Compound  Space group  Case  Method  Remark  Result
RhNiAl2  P4/mmm  +2.4% uniaxial strain along [001]  PBE  -  lowest optical phonon frequency at Γ (imaginary shown as negative) 140.9 cm⁻¹
silver(I) selenide (Ag2Se)  I4/mmm, No. 139  +1% biaxial strain in the (001) plane  PBE  -  lowest optical phonon frequency at Γ (imaginary shown as negative) 14.96 cm⁻¹
Pb2SnTiO6  P4mm, No. 99  -  PBE  -  lowest optical phonon frequency at Γ (imaginary shown as negative) 20.62 cm⁻¹; average high-frequency dielectric constant 6.201; long-wavelength refractive index n∞ averaged over polarisation directions 2.490; optical birefringence (extraordinary minus ordinary) -0.097
LaPdAl3  I4mm, No. 107  -  PET-MAD-S 1.6 (machine-learned potential)  -  lowest optical phonon frequency at Γ (imaginary shown as negative) 88.28 cm⁻¹
Sr2TiNbO6  P4/mmm, No. 123  -  MACE-MPA-0 (machine-learned potential)  -  lowest optical phonon frequency at Γ (imaginary shown as negative) 72.75 cm⁻¹
Ca2H2ClBr  P4mm, No. 99  -1% biaxial strain in the (001) plane  PBE+D3(BJ)  -  lowest optical phonon frequency at Γ (imaginary shown as negative) 106.6 cm⁻¹; average high-frequency dielectric constant 3.959
lead tetrafluoride (PbF4)  I4/mmm, No. 139  -  PBE+D3(BJ)  -  lowest optical phonon frequency at Γ (imaginary shown as negative) 110.1 cm⁻¹; average high-frequency dielectric constant 3.027; long-wavelength refractive index n∞ averaged over polarisation directions 1.740
AsGaAl2N4  Pm  -  MACE-MPA-0 (machine-learned potential)  -  lowest optical phonon frequency at Γ (imaginary shown as negative) 42.91 cm⁻¹
Ge2SiC  P-6m2, No. 187  at 0.5 GPa  rev-vdW-DF2  -  lowest optical phonon frequency at Γ (imaginary shown as negative) -201.6 cm⁻¹
Ge2TiSnO6  P4mm  -  PBEsol  -  lowest optical phonon frequency at Γ (imaginary shown as negative) -169.2 cm⁻¹; average high-frequency dielectric constant 6.237
Mg3ZnSe4  Cmmm  -  PBE  doubtful  lowest optical phonon frequency at Γ (imaginary shown as negative) -80.85 cm⁻¹
AlMoN2  P-3m1, No. 164  -  LDA  -  lowest optical phonon frequency at Γ (imaginary shown as negative) 238.7 cm⁻¹
WMo7  P2/m, No. 10  -  EAM (force field)  -  lowest optical phonon frequency at Γ (imaginary shown as negative) 103.7 cm⁻¹
cadmium(II) oxide (CdO)  -  sheet  LDA  -  lowest optical phonon frequency at Γ (imaginary shown as negative) 74.38 cm⁻¹
B3P2As  I-4m2, No. 119  -1% uniaxial strain along [100]  MACE-MPA-0+D3(BJ) (machine-learned potential)  -  lowest optical phonon frequency at Γ (imaginary shown as negative) 191.5 cm⁻¹
chalcopyrite zinc germanium arsenide  -  +1.5% uniaxial strain along [001]  r²SCAN  -  lowest optical phonon frequency at Γ (imaginary shown as negative) 76.25 cm⁻¹
CsLaS2  R-3m, No. 166  +1% biaxial strain in the (0001) plane  PET-OMAD-S (machine-learned potential)  -  lowest optical phonon frequency at Γ (imaginary shown as negative) 54.58 cm⁻¹
NaAuTe  P63/mmc, No. 194  +1% uniaxial strain along [0001]  MACE-MPA-0 (machine-learned potential)  -  lowest optical phonon frequency at Γ (imaginary shown as negative) 13.38 cm⁻¹
Ag2ZrWO6  R-3  -  PET-MAD-S 1.6 (machine-learned potential)  -  lowest optical phonon frequency at Γ (imaginary shown as negative) 66.77 cm⁻¹
GeBi2Te4  -  sheet  PET-OMAD-S (machine-learned potential)  -  lowest optical phonon frequency at Γ (imaginary shown as negative) 29.66 cm⁻¹
ScInN2  P4/mmm, No. 123  at 1.5 GPa  PBE  -  lowest optical phonon frequency at Γ (imaginary shown as negative) 146.8 cm⁻¹
tetragonal SiS2  I-42d  -  optB88-vdW  -  lowest optical phonon frequency at Γ (imaginary shown as negative) 126.5 cm⁻¹
ScLaAl2O6  P-3m1, No. 164  -  PBEsol  -  lowest optical phonon frequency at Γ (imaginary shown as negative) 106.7 cm⁻¹
ZrMoN2  P-3m1, No. 164  -  PBEsol  -  lowest optical phonon frequency at Γ (imaginary shown as negative) 178.6 cm⁻¹
wurtzite indium(III) antimonide  P63mc, No. 186  +1.6% uniaxial strain along [1-100]  PBE+D3  -  lowest optical phonon frequency at Γ (imaginary shown as negative) 22.79 cm⁻¹
CsLiTa2O6  R3m  -  SevenNet-l3i5 (machine-learned potential)  -  lowest optical phonon frequency at Γ (imaginary shown as negative) 98.12 cm⁻¹
Pb2TeS  P4/mmm  +5.4% shear strain between [110] and [001]  PBE  -  lowest optical phonon frequency at Γ (imaginary shown as negative) -100.5 cm⁻¹
L12 CuNi3  -  at 4 GPa  EAM (force field)  -  lowest optical phonon frequency at Γ (imaginary shown as negative) 211.3 cm⁻¹
Sn2CGe  P-4m2, No. 115  -  PET-OMAD-S (machine-learned potential)  -  lowest optical phonon frequency at Γ (imaginary shown as negative) 80.87 cm⁻¹
Ba2Au2CS  P-6m2  -  PET-MAD-S 1.6 (machine-learned potential)  -  lowest optical phonon frequency at Γ (imaginary shown as negative) -176.7 cm⁻¹
Ge3Si  P3m1  -  GFN1-xTB (tight binding)  -  lowest optical phonon frequency at Γ (imaginary shown as negative) 46.31 cm⁻¹
KLaZr2O6  P4/mmm, No. 123  -  MACE-MPA-0 (machine-learned potential)  -  lowest optical phonon frequency at Γ (imaginary shown as negative) -95.94 cm⁻¹